r²SCAN gives PtAgAu2Sn6 [P21/c] a ρλ product along the least favorable axis of 23.9 ×10⁻¹⁶ Ω m².
r²SCAN gives La2Pd4ZnGe3 [P-4m2] a ρλ product along the least favorable axis of 27.2 ×10⁻¹⁶ Ω m².
r²SCAN predicts that Y6Ir5Al7 [P63/mcm] has a ρλ product along the least favorable axis of 48.0 ×10⁻¹⁶ Ω m².
r²SCAN predicts that MnFeSi2 [P4/mmm] has a ρλ product along the least favorable axis of 10.8 ×10⁻¹⁶ Ω m² and a degree of spin polarization of the current of -31 %.
r²SCAN gives Mg3ZnGa [P1] a ρλ product along the least favorable axis of 20.0 ×10⁻¹⁶ Ω m².
r²SCAN predicts that YRuCu [Cmcm] has a ρλ product along the least favorable axis of 16.2 ×10⁻¹⁶ Ω m².
r²SCAN predicts that Fe6Ni5Zn [Cmmm] has a ρλ product along the least favorable axis of 12.1 ×10⁻¹⁶ Ω m² and a degree of spin polarization of the current of 57 %.
r²SCAN predicts that La2Rh12Sb7 [P-3] has a ρλ product along the least favorable axis of 30.4 ×10⁻¹⁶ Ω m².
r²SCAN gives GdPd2Si [Pnma] a ρλ product along the least favorable axis of 46.0 ×10⁻¹⁶ Ω m² and a degree of spin polarization of the current of 2 %.
r²SCAN gives Sc4As3Te [Cmmm] a ρλ product along the least favorable axis of 25.6 ×10⁻¹⁶ Ω m².
r²SCAN predicts that Ni3AuN [Pmmm] has a ρλ product along the least favorable axis of 15.3 ×10⁻¹⁶ Ω m².
r²SCAN gives ScAgZn [P63/mmc] a ρλ product along the least favorable axis of 17.0 ×10⁻¹⁶ Ω m².
r²SCAN predicts that Hf5TaFe4 [P4/mmm] has a ρλ product along the least favorable axis of 81.8 ×10⁻¹⁶ Ω m².
r2SCAN+U predicts that SrCa5Mn4Ga2O16 [Pm] has a ρλ product along the least favorable axis of 136 ×10⁻¹⁶ Ω m² and a degree of spin polarization of the current of 100 %.
r²SCAN gives YRuPtSi2 [I-4m2] a ρλ product along the least favorable axis of 19.8 ×10⁻¹⁶ Ω m².
r²SCAN predicts that Ti3Bi [Cmcm] has a ρλ product along the least favorable axis of 35.9 ×10⁻¹⁶ Ω m².
r²SCAN gives Cu4Ge [Imma] a ρλ product along the least favorable axis of 11.8 ×10⁻¹⁶ Ω m².
r²SCAN gives Ca2Ir3PdSi4 [P-4m2] a ρλ product along the least favorable axis of 29.3 ×10⁻¹⁶ Ω m².
r²SCAN predicts that CrTiN [P4/nmm] has a ρλ product along the least favorable axis of 398 ×10⁻¹⁶ Ω m².
r²SCAN gives Ca2CuP [Amm2] a ρλ product along the least favorable axis of 92.9 ×10⁻¹⁶ Ω m².
r²SCAN gives Ag8Au4Ge [Pm] a ρλ product along the least favorable axis of 20.1 ×10⁻¹⁶ Ω m².
r²SCAN gives Mg5Ag [R32] a ρλ product along the least favorable axis of 16.5 ×10⁻¹⁶ Ω m².
r²SCAN predicts that LaSc2Ag [P4/mmm] has a ρλ product along the least favorable axis of 45.4 ×10⁻¹⁶ Ω m².
r²SCAN predicts that Pt3Zn10 [Cm] has a ρλ product along the least favorable axis of 24.7 ×10⁻¹⁶ Ω m².
r²SCAN gives ThPd6Hg [P4/mmm] a ρλ product along the least favorable axis of 30.8 ×10⁻¹⁶ Ω m².
r²SCAN gives Sc3Mn2RuGe3 [Amm2] a ρλ product along the least favorable axis of 124 ×10⁻¹⁶ Ω m².
r2SCAN+rVV10 gives La4As2P [Cmcm] a ρλ product along the least favorable axis of 114 ×10⁻¹⁶ Ω m².
r²SCAN gives ZrCuInGa [Pmmm] a ρλ product along the least favorable axis of 24.1 ×10⁻¹⁶ Ω m².
r²SCAN predicts that CaCuSn2 [P21/m] has a ρλ product along the least favorable axis of 60.3 ×10⁻¹⁶ Ω m².
r²SCAN predicts that Sc3Zr3Al2 [Pmmm] has a ρλ product along the least favorable axis of 31.6 ×10⁻¹⁶ Ω m².
r²SCAN gives ScAgAs2 [P4/nmm] a ρλ product along the least favorable axis of 82.9 ×10⁻¹⁶ Ω m².
r²SCAN predicts that TiTaPdAu [P4mm] has a ρλ product along the least favorable axis of 26.4 ×10⁻¹⁶ Ω m².